Computed values

[transition-state theory on optB88-vdW//r2SCAN+rVV10 (no better than guessing on published processes)] bare Cu(111) vs. methylated amorphous SiO2 standing in for SiOCH, σ(Si-CH3) = 2.8 nm⁻², σ(OH) = 1.4 nm⁻², initial uptake of HfCl4 with no inhibitor, precursor at 10 Pa (remark: r2SCAN+rVV10 missed its lab check on sticking probabilities; first steps on ideal surfaces, not a film's selectivity; one patch of a glass that a learned potential made; the limits are for a further step that takes 1 s or no time; the slab may have a lower form; this approach missed its lab check on selectivity): lower limit of log10 of the uptake rate on Cu(111) over that on SiOCH (150 °C) = -8.0, lower limit of log10 of the uptake rate on Cu(111) over that on SiOCH (250 °C) = -9.0, lower limit of log10 of the uptake rate on Cu(111) over that on SiOCH (350 °C) = -9.5, upper limit of log10 of the uptake rate on Cu(111) over that on SiOCH (150 °C) = 0.1, upper limit of log10 of the uptake rate on Cu(111) over that on SiOCH (250 °C) = 0.5, upper limit of log10 of the uptake rate on Cu(111) over that on SiOCH (350 °C) = 1.0